When a $\mathrm{Ag_{Cu}}$ center in MgCuIn$_4$ intermetallic (I4/mcm, No. 140) (1 in 4) is calculated with DFT-HSE06 (remark: doubtful), the density of states within about 0.4 eV of the Fermi level is 0.256 states/eV per atom.
When a neutral $\mathrm{V_{C}}$ center (site 1 of 3) in Sn$_3$Ge$_8$C$_3$ (Cm, No. 8) (42-atom cell) is calculated with DFT-PBEsol, the density of states within about 0.4 eV of the Fermi level is 0.185 states/eV per atom.
We ran DFT-PBEsol on a $\mathrm{Ga_{Zn}}$ center in YSc$_2$Zn intermetallic (P4/mmm, No. 123) (1 in 8) and found that its density of states within about 0.4 eV of the Fermi level is 1.241 states/eV per atom.
When Fe$_3$Co$_6$NiPd$_5$ intermetallic (Cm, No. 8) is calculated with DFT-PBEsol, the density of states within about 0.4 eV of the Fermi level is 1.151 states/eV per atom, the spin polarisation near the Fermi level is -63.52 %, the largest spin moment on one atom is 2.707 μB and the energy of mixing from FeCo2Ni2 and FeCo2Pd2 in the R3m structure is 11.11 meV/atom.
When Ge$_2$Si$_3$C$_5$ (Imm2, No. 44) is calculated with GFN1-xTB (tight binding), the density of states within about 0.4 eV of the Fermi level is 0.239 states/eV per atom.
When a neutral $\mathrm{Mn_{Zn}}$ center (site 2 of 2) in MnAuZn$_2$ intermetallic (I$\bar{4}$m2, No. 119) (32-atom cell) is calculated with DFT-PBEsol, the density of states within about 0.4 eV of the Fermi level is 0.473 states/eV per atom, the spin polarisation near the Fermi level is -31.28 %, the net spin moment of the cell is 32.46 μB and the largest spin moment on one atom is 3.593 μB.
When Y6SbP2Se3 (P-1) is calculated with BEEF-vdW, the density of states within about 0.4 eV of the Fermi level is 0.336 states/eV per atom.
We ran DFT-r2SCAN on Sc substituting for Ru in B2 RuAl (Pm-3m) (1 in 16) and found that its density of states within about 0.4 eV of the Fermi level is 0.715 states/eV per atom.
When La$_6$Al$_7$ intermetallic (R$\bar{3}$m, No. 166) is calculated with SOGGA, the density of states within about 0.4 eV of the Fermi level is 0.730 states/eV per atom.
We ran WC on Mg2Au (Pnma) and found that its density of states within about 0.4 eV of the Fermi level is 0.326 states/eV per atom.
When a neutral $\mathrm{Mg_{La}}$ center in MgLaSn$_6$ intermetallic (P4/mmm, No. 123) (32-atom cell) is calculated with r2SCAN-L, the density of states within about 0.4 eV of the Fermi level is 0.466 states/eV per atom.
We ran DFT-PBEsol on a neutral V vacancy in GeCr2VSe6 (R3) (40-atom cell) and found that its density of states within about 0.4 eV of the Fermi level is 0.513 states/eV per atom, its spin polarisation near the Fermi level is 55.39 %, its net spin moment of the cell is 25.51 μB and its largest spin moment on one atom is 2.768 μB.
When a neutral $\mathrm{Sn_{i}}$ center in titanium tin platinum selenide (TiSnPt$_2$Se$_8$) (C2/m, No. 12) (24-atom cell) is calculated with v2-sregTM, the density of states within about 0.4 eV of the Fermi level is 0.296 states/eV per atom.
When W$_2$Fe$_3$V$_3$Zr$_2$Hf$_2$ (R3m, No. 160) is calculated with BEEF-vdW, the density of states within about 0.4 eV of the Fermi level is 1.182 states/eV per atom, the spin polarisation near the Fermi level is 1.68 % and the largest spin moment on one atom is 1.717 μB.
When Ir3NiSi2 (P-4m2) is calculated with AM05, the density of states within about 0.4 eV of the Fermi level is 0.641 states/eV per atom.
When a neutral $\mathrm{V_{La}}$ center in barium lanthanum aluminum oxide (BaLaAl$_2$O$_6$) (Fm$\bar{3}$m, No. 225) (40-atom cell) is calculated with r2SCAN+D3(BJ)-ATM, the density of states within about 0.4 eV of the Fermi level is 0.743 states/eV per atom.
When Pd$_2$Au$_8$Al intermetallic (P$\bar{1}$, No. 2) is calculated with HISS, the density of states within about 0.4 eV of the Fermi level is 0.264 states/eV per atom.
We ran DFT-r2SCAN on a neutral $\mathrm{O_{i}}$ center in Ti$_5$NbAl$_6$ intermetallic (Immm, No. 71) (36-atom cell) and found that its density of states within about 0.4 eV of the Fermi level is 0.678 states/eV per atom.
We ran DFT-r2SCAN on a $\mathrm{Au_{Zn}}$ center (site 3 of 3) in calcium palladium zinc silicide (Ca$_2$PdZn$_4$Si$_3$) (P$\bar{4}$m2, No. 115) (1 in 12) and found that its density of states within about 0.4 eV of the Fermi level is 0.297 states/eV per atom.
When a neutral $\mathrm{V_{Pd}}$ center (site 2 of 5) in NbPd$_{14}$Al intermetallic (P4/mmm, No. 123) (32-atom cell) is calculated with DFT-r2SCAN, the density of states within about 0.4 eV of the Fermi level is 0.935 states/eV per atom.
When a neutral $\mathrm{S_{P}}$ center in NiPS (Pca2$_1$, No. 29) (24-atom cell) is calculated with DFT-PBEsol, the density of states within about 0.4 eV of the Fermi level is 0.571 states/eV per atom.
When a neutral $\mathrm{H_{i}}$ center in yttrium platinum palladium boride (Y$_2$Pt$_2$Pd$_4$B) (I4/mmm, No. 139) (36-atom cell) is calculated with rMS-RPBEl, the density of states within about 0.4 eV of the Fermi level is 0.373 states/eV per atom.
We ran DFT-r2SCAN on a neutral $\mathrm{V_{Al}}$ center in titanium aluminum carbide (Ti$_3$AlC) (Cmcm, No. 63) (30-atom cell) and found that its density of states within about 0.4 eV of the Fermi level is 0.692 states/eV per atom.
When a neutral $\mathrm{Hf_{Zn}}$ center in hafnium zinc indium nitride (Hf$_4$ZnInN$_2$) (P$\bar{6}$m2, No. 187) (32-atom cell) is calculated with DFT-r2SCAN, the density of states within about 0.4 eV of the Fermi level is 0.420 states/eV per atom.
We ran DFT-r2SCAN on MgLaPd$_2$Ga intermetallic (I$\bar{4}$m2, No. 119) and found that its density of states within about 0.4 eV of the Fermi level is 0.554 states/eV per atom.
When a neutral $\mathrm{V_{N}}$ center (site 2 of 2) in Al$_4$N$_2$PAs (P3m1, No. 156) (32-atom cell) is calculated with rev-vdW-DF2, the density of states within about 0.4 eV of the Fermi level is 0.134 states/eV per atom.
We ran SCAN on a $\mathrm{Ge_{Bi}}$ center in barium scandium bismuth oxide (Ba$_3$ScBi$_2$O$_9$) (P$\bar{3}$m1, No. 164) (1 in 4) and found that its density of states within about 0.4 eV of the Fermi level is 0.073 states/eV per atom.
When Ni substituting for Li in Li2CuO2 (C2/m) (1 in 12) is calculated with DFT-PBEsol (remark: doubtful: the moment doesn't fit the electron count, so bands are partly filled on this k-mesh), the density of states within about 0.4 eV of the Fermi level is 0.267 states/eV per atom, the spin polarisation near the Fermi level is -27.11 %, the net spin moment of the cell is 4.115 μB and the largest spin moment on one atom is 1.044 μB.
We ran DFT-PBEsol on O substituting for N (site 2 of 2) in Nb8CN3 (P-3m1) (1 in 12) and found that its density of states within about 0.4 eV of the Fermi level is 0.429 states/eV per atom.
We ran DFT-HSE06 on scandium iridium phosphide (Sc$_2$Ir$_5$P$_2$) (P4/mmm, No. 123) and found that its density of states within about 0.4 eV of the Fermi level is 0.247 states/eV per atom.
When Ti2In (Cmcm) is calculated with DFT-PBEsol, the density of states within about 0.4 eV of the Fermi level is 1.109 states/eV per atom.
When magnesium lanthanum indium nitride (MgLa$_2$InN) (P4/mmm, No. 123) is calculated with DFT-r2SCAN, the density of states within about 0.4 eV of the Fermi level is 0.351 states/eV per atom.